First-principles data

Formula, Symmetry, System, Theory, Remark, Result
TiSe, "P6₃/mmc, no. 194", on the lattice of TiPo, DFT-r2SCAN, -, D(E) averaged from about 0.2 eV below to about 0.2 eV above EF 1.237 states/eV per atom; mean magnitude of the group velocity on the Fermi surface 1.706 10⁵ m/s
Sr₄GaSi₃, "Pmm2, no. 25", -0.5% uniaxial strain along [001], MS-B86bl, -, D(E) averaged from about 0.2 eV below to about 0.2 eV above EF 0.278 states/eV per atom
PdNi₂Cd, "P4/mmm, no. 123", -, AM05, -, D(E) averaged from about 0.2 eV below to about 0.2 eV above EF 1.132 states/eV per atom; mean magnitude of the group velocity on the Fermi surface 2.738 10⁵ m/s; electron spin polarization in an energy window around EF -49.66 %; highest spin moment of any atom 0.453 Bohr magnetons
Nb4Ga3, P6/mmm, -, DFT-HSE06, -, D(E) averaged from about 0.2 eV below to about 0.2 eV above EF 0.482 states/eV per atom
Y5NiSe4, I4/m, +1.6% biaxial strain in the (001) plane, r2SCAN+rVV10, -, D(E) averaged from about 0.2 eV below to about 0.2 eV above EF 0.703 states/eV per atom; energy relative to the unstrained structure 6.510 meV/atom; mean in-plane normal stress in the tension-positive convention 2.570 GPa
NbAu₂, "P6/mmm, no. 191", +3% biaxial strain in the (0001) plane, revTPSS, doubtful, D(E) averaged from about 0.2 eV below to about 0.2 eV above EF 0.325 states/eV per atom; mean magnitude of the group velocity on the Fermi surface 5.362 10⁵ m/s
TiTa₅Ge₃, "R3, no. 146", -, HISS, -, D(E) averaged from about 0.2 eV below to about 0.2 eV above EF 0.307 states/eV per atom
Co₂Ni₃Pd₃, "P2/m, no. 10", +1% uniaxial strain along [010], DFT-r2SCAN, -, D(E) averaged from about 0.2 eV below to about 0.2 eV above EF 0.980 states/eV per atom; electron spin polarization in an energy window around EF -73.05 %; highest spin moment of any atom 2.044 Bohr magnetons